Within B2GP-PLYP-D3(BJ)//ωB97X-D3(BJ), Zn(GeH₃)Cl → ZnCl + GeH₃ (gas phase) (remark: not checked against measurements) is found to have a BDE at 0 K of 2.98 eV.
Within r2SCAN-D4//ωB97X-D3(BJ), the gas-phase dissociation VO(OMe)2 → V(OMe)2 + O (remark: not checked against measurements) is found to have a BDE at 0 K of 6.42 eV.
Within CCSD(T)//ωB97X-D3(BJ), the gas-phase bond fission of SF₄Br yielding SF₃Br + F (remark: not checked against measurements; a species has a lower, rearranged form; the neutral has a lower form) is found to have a BDE at 0 K of 1.42 eV.
Within B2GP-PLYP-D3(BJ)//ωB97X-D3(BJ), the gas-phase dissociation MoEtCl3 → MoEtCl2 + Cl (remark: not checked against measurements) is found to have a BDE at 0 K of 3.87 eV.